LDA run on D019 Ir3Mo, molybdenum-site chromium (Cr_Mo), 1/6 substitution finished: density of electronic states g(E) within roughly 0.4 eV on either side of the Fermi level = 0.678 states/eV per atom